Simulation summary

r²SCAN on HSE06 geometries predicts that Mo on Ti's site in tetragonal SrTiO3 in I4/mcm (charge +1, spin 1/2, about C1 symmetry, nucleus: Ti with 6 O at 1.89 to 2.02 Å, 3.92 Å from the atom with the most spin) (remark: hardly checked against measurements for such a metal; some of the distortion may be the host's own; in a test radical the isotropic part was over 25% off the all-electron value) has an isotropic HFCC of titanium-47 of 1.26 MHz and a dipolar hyperfine constant T for ⁴⁷Ti (A∥ = a_iso + 2T) of 0.75 MHz.
HSE06 predicts that N on O's site next to N on O's site in anatase TiO2 in I41/amd (charge -1, spin 1/2, about C1 symmetry, nucleus: Ti with 2 N at 1.87 to 1.96 Å and 4 O at 1.96 to 2.04 Å, 1.96 Å from the atom with the most spin) (remark: this charge is never the stable one) has an isotropic HFCC of titanium-47 of 3.12 MHz, a dipolar hyperfine constant T for ⁴⁷Ti (A∥ = a_iso + 2T) of -0.37 MHz, a quadrupole coupling constant eQV_zz/h for titanium-47 of 25.7 MHz, an EFG asymmetry (Vxx − Vyy)/Vzz of 0.48, an atomic spin population (Voronoi partitioning) of -0.047 electrons and a s-orbital spin population in the atom's PAW sphere of -0.002 electrons.
r²SCAN on HSE06 geometries predicts that the H-Ti pair (H_{i}–Ti_{Hf}) in polar orthorhombic HfO2 in Pca21 (charge +2, spin 1/2, about C1 symmetry, nucleus: Ti with 7 O at 1.89 to 2.43 Å and 1 H at 2.33 Å, part of the defect, 2.07 Å from the atom with the most spin) (remark: transition-metal guests' couplings missed their lab check; much of the isotropic part may be the PAW potential's error; the electron may be partly the host's own; the orbital term is left out, and may be large; in a test radical the isotropic part was over 25% off the all-electron value) has an isotropic HFCC of titanium-47 of 6.83 MHz.
DD-PBE0 on HSE06 geometries gives the Ti-Al pair (Ti_{Hf}–Al_{Zr}) in ordered Hf0.5Zr0.5O2 in Pc (polar orthorhombic phase, Hf and Zr in alternate (001) planes, charge -2, spin 1/2, about C1 symmetry, nucleus: Ti with 6 O at 2.02 to 2.20 Å, part of the defect and with the most spin) (remark: transition-metal guests' couplings missed their lab check; much of the isotropic part may be the PAW potential's error; the orbital term is left out, and may be large) an isotropic HFCC of titanium-47 of 41.2 MHz.
r²SCAN on HSE06 geometries gives the Ti-B pair (Ti_{Mg}–B_{Mg}) in B1 MgO (charge -1, spin 1, about Cs symmetry, nucleus: Ti with 6 O at 2.08 to 2.28 Å and 1 B at 2.17 Å, part of the defect and with the most spin) (remark: transition-metal guests' couplings missed their lab check; much of the isotropic part may be the PAW potential's error; the orbital term is left out, and may be large; in a test radical the isotropic part was over 25% off the all-electron value) an isotropic HFCC of titanium-47 of 13.5 MHz.